Calculated properties

* amorphous HfO2 with 6.7 OH/nm², reaction Hf(NMe2)4 → HfC8H24N4(H)* (in which the surface's O-H bond parts, with what it took from the surface in brackets; Hf(NMe2)4 = tetrakis(dimethylamido)hafnium) at a full inhibitor layer of p-toluidine (bound by toluidine + OH* → C7H8N* + H2O; 4.2 per nm²), A = 1.19 nm² per cell: HSE06-D3(BJ)//r2SCAN+rVV10 (remark: not checked against measurements; a higher saddle may lie on the way; one patch of a glass that a learned potential made) transition-state energy (relative to the separated reactants) 2.53 eV, activation barrier (from the adsorbed state) 3.24 eV
* bare TiN(100), reaction Ru(cymene)(chd) → Ru(chd)* + cymene* (Ru(cymene)(chd) = (1,3-cyclohexadiene)(p-cymene)ruthenium) at a full inhibitor layer of acetylacetone (enol) (bound by Hacac → C5H7O2* + ½ H2; 3.4 per nm²), 1.78 nm² cell: rev-vdW-DF2//r2SCAN+rVV10 (remark: not checked against measurements; a structure isn't fully relaxed; a surface atom is drawn up, over an unknown barrier; the top may be a constrained point on the way into the layer) transition-state energy (relative to the separated reactants) 7.03 eV, shift of the transition-state energy by the inhibitor (inhibited less uninhibited surface, each at its best site) 7.01 eV
* amorphous SiO2 with 4.1 OH/nm², reaction [C8H17O3P]H* + Ru(EtCp)2 → [C8H17O3P]Ru(EtCp)* + EtCpH (Ru(EtCp)2 = bis(ethylcyclopentadienyl)ruthenium) at a full inhibitor layer of octylphosphonic acid (bound by OctPO3H2 + OH* → PC8H18O3* + H2O; 4.1 per nm²), less one molecule per cell,, A = 1.45 nm² per cell: HSE06-D3(BJ)//r2SCAN+rVV10 (remark: not checked against measurements; a higher saddle may lie on the way; from a constrained structure, not a true saddle; one patch of a glass that a learned potential made; the reference layer relaxed to a lower form; the slab has a lower form) transition-state energy (relative to the separated reactants) 2.59 eV, activation barrier (from the adsorbed state) 3.31 eV
* bare Cu(111) surface, reaction [C2H3O2]* + HfCp(OMe)3 → OMe* + [C2H3O2]Hf(C5H5)(OMe)2* (HfCp(OMe)3 = (cyclopentadienyl)trimethoxohafnium) at a full inhibitor layer of acetic acid (bound by AcOH → C2H3O2* + ½ H2; 6.7 per nm²), less one molecule per cell,, A = 1.48 nm² per cell: r2SCAN+rVV10 (remark: not checked against measurements) transition-state energy (relative to the separated reactants) 0.24 eV, activation barrier (from the adsorbed state) 1.06 eV, reaction energy (from the separated reactants to the adsorbed products) -0.79 eV
* hydroxylated monoclinic ZrO2(-111), with 4.5 bridging OH per nm², carrying the product of O-H* + Ru(PhEt)(Et-chd) → O-Ru(PhEt)(Et-chd·H)*, reaction Ru(PhEt)(Et-chd·H)* + H2 → RuH(PhEt)(Et-chd·H)* + H* (with that H on an atom that held the fragment), A = 1.33 nm² per cell: r2SCAN+rVV10 (remark: not checked against measurements; a higher saddle may lie on the way; a lower path may exist; an unconfirmed saddle; the reference surface relaxed to a lower form; the surface rearranged as it relaxed) transition-state energy (relative to the separated reactants) 0.88 eV
* bare Ru(10-10), reaction Ru(EtCp)2 → C14H17Ru* + H* (by C-H scission; Ru(EtCp)2 = bis(ethylcyclopentadienyl)ruthenium), 0.92 nm² cell: optB88-vdW//r2SCAN+rVV10 (remark: r2SCAN+rVV10 missed its lab check on barriers; crowded by its periodic images; its electronic state is in doubt; r2SCAN+rVV10's magnetism here may be an artefact) transition-state energy (relative to the separated reactants) -3.14 eV
* AlN(0001) with every outermost Al atom capped by NH2 or NH3 in a 3:1 ratio, after MoOF4 reacts at N-H* to give N-MoOF3* and HF, reaction MoOF3* + H2 → MoHF3(OH)*, A = 1.00 nm² per cell: rev-vdW-DF2//r2SCAN+rVV10 (remark: not checked against measurements; the polar slab has an unscreened field; the precursor's own reaction is doubtful; the reference surface relaxed to a lower form) transition-state energy (relative to the separated reactants) 1.73 eV, reaction energy (from the separated reactants to the adsorbed products) 0.89 eV
* bare W(110) surface, reaction W-[C4H11Si]* + HfCl4 → W-HfCl3* + [C4H11Si]Cl at a full inhibitor layer of butylsilane (bound by SiH3(nBu) → SiC4H11* + ½ H2; 4.7 per nm²), A = 1.48 nm² per cell: rev-vdW-DF2//r2SCAN+rVV10 (remark: not checked against measurements; from a constrained structure, not a true saddle) transition-state energy (relative to the separated reactants) 2.65 eV, activation barrier (from the adsorbed state) 2.97 eV
* hydroxylated wz-ZnO(0001) slab with a bridging OH surface density of 5.6 nm⁻², reaction [C6H6N]* + HfCl4 → Cl* + [C6H6N]HfCl3 at a full inhibitor layer of aniline (bound by aniline + OH* → C6H6N* + H2O; 4.9 per nm²), less one molecule per cell,, A = 1.44 nm² per cell: optB88-vdW//r2SCAN+rVV10 (remark: not checked against measurements; from a constrained structure, not a true saddle; the constraint may raise the top; the polar slab has an unscreened field) transition-state energy (relative to the separated reactants) 0.61 eV, activation barrier (from the adsorbed state) 1.33 eV
* bare Co(0001) surface, reaction HfCl4 → HfCl3* + Cl* at a full inhibitor layer of trimethoxy(propyl)silane (bound by Si(nPr)(OMe)3 → SiC6H15O3* + ½ H2; 1.4 per nm²), less one molecule per cell,, A = 1.47 nm² per cell: optB88-vdW//r2SCAN+rVV10 (remark: not checked against measurements; from a constrained structure, not a true saddle) transition-state energy (relative to the separated reactants) -2.03 eV, activation barrier (from the adsorbed state) 0.16 eV, shift of the transition-state energy by the inhibitor (inhibited less uninhibited surface, each at its best site) -0.28 eV
* wurtzite CoO(0001) with 5.7 bridging OH per nm² (a model of cobalt's native oxide), reaction Ru(acac)2(CO)2 → RuC12H14O6* (in which the surface's O-H bond parts; Ru(acac)2(CO)2 = bis(acetylacetonato)dicarbonylruthenium), 1.40 nm² cell: optB88-vdW//r2SCAN+rVV10 (remark: r2SCAN+rVV10 missed its lab check on barriers; this method nearly closes the oxide's gap) transition-state energy (relative to the separated reactants) -0.26 eV
* Mo native oxide, modeled as a-MoO3 with 4.1 OH/nm², reaction O-H* + Ru(tmm)(CO)3 → O-Ru(CO)3(tmm·H)* (Ru(tmm)(CO)3 = tricarbonyl(trimethylenemethane)ruthenium) at a full inhibitor layer of butanethiol (bound by BuSH + OH* → C4H9S* + H2O; 4.1 per nm²), less one molecule per cell,, A = 1.46 nm² per cell: HSE06-D3(BJ)//r2SCAN+rVV10 (remark: not checked against measurements; from a constrained structure, not a true saddle; one patch of a glass that a learned potential made) transition-state energy (relative to the separated reactants) 1.38 eV, activation barrier (from the adsorbed state) 2.09 eV, shift of the transition-state energy by the inhibitor (inhibited less uninhibited surface, each at its best site) 1.40 eV
* native copper oxide modeled as Cu2O(100) with 5.6 bridging OH nm⁻², reaction [C2H5O]* + HfCl4 → Cl* + [C2H5O]HfCl3 at a full inhibitor layer of ethanol (bound by EtOH + OH* → C2H5O* + H2O; 5.6 per nm²), less one molecule per cell,, A = 1.43 nm² per cell: rev-vdW-DF2//r2SCAN+rVV10 (remark: not checked against measurements; from a constrained structure, not a true saddle; the top may be a constrained point on the way into the layer) transition-state energy (relative to the separated reactants) 0.18 eV
* bare Ir(111) surface, reaction [C4H9S]* + MoO2Cl2 → Cl* + [C4H9S]MoO2Cl at a full inhibitor layer of butanethiol (bound by BuSH → C4H9S* + ½ H2; 5.7 per nm²), less one molecule per cell,, A = 1.59 nm² per cell: r2SCAN+rVV10 (remark: not checked against measurements; from a constrained structure, not a true saddle; the products lie above the transition state; the top may be a constrained point on the way into the layer) transition-state energy (relative to the separated reactants) -0.50 eV
* disordered RuO2 layer on Ru(0001), with 3.8 OH per nm² (a model of ruthenium's native oxide), reaction HfCl4 → HfCl3* + Cl* at a full inhibitor layer of 3-hexyne (bound by hexyne → C6H10*; 0.6 per nm²), 1.57 nm² cell: rev-vdW-DF2//r2SCAN+rVV10 (remark: not checked against measurements; its electronic state is in doubt; one patch of a glass that a learned potential made) transition-state energy (relative to the separated reactants) -1.82 eV, activation barrier (from the adsorbed state) 0.32 eV, shift of the transition-state energy by the inhibitor (inhibited less uninhibited surface, each at its best site) -0.17 eV, reaction energy (from the separated reactants to the adsorbed products) -1.82 eV
* amorphous Al2O3 with 7.2 OH/nm², reaction WF6 → WF5* + F* at a full inhibitor layer of (dimethylamino)trimethylsilane (bound by SiMe3(NMe2) + H* → SiC3H9* + C2H7N; 2.7 per nm²), A = 1.11 nm² per cell: HSE06-D3(BJ)//r2SCAN+rVV10 (remark: not checked against measurements; one patch of a glass that a learned potential made; the slab has a lower form) transition-state energy (relative to the separated reactants) 0.91 eV, activation barrier (from the adsorbed state) 1.36 eV, shift of the transition-state energy by the inhibitor (inhibited less uninhibited surface, each at its best site) 2.41 eV, reaction energy (from the separated reactants to the adsorbed products) 0.83 eV
* bare C54-TiSi2(001), reaction Ru(C6H6)(chd) → Ru(C6H6)* + chd* (Ru(C6H6)(chd) = (benzene)(1,3-cyclohexadiene)ruthenium), 1.57 nm² cell: optB88-vdW//r2SCAN+rVV10 (remark: r2SCAN+rVV10 missed its lab check on barriers; from a constrained structure, not a true saddle; the slab has a lower form) transition-state energy (relative to the separated reactants) -2.37 eV
* amorphous Si3N4 surface with 4.3 NH2 nm⁻² and 4.3 NH nm⁻², reaction CCTBA → Co2(CO)5(C6H10)* + CO (CCTBA = dicobalt hexacarbonyl tert-butylacetylene), A = 1.16 nm² per cell: rev-vdW-DF2//r2SCAN+rVV10 (remark: r2SCAN+rVV10 missed its lab check on barriers; its edge-sharing tetrahedra may be unusually reactive; one patch of a glass that a learned potential made; the reference surface relaxed to a lower form; the slab has a lower form) transition-state energy (relative to the separated reactants) 0.55 eV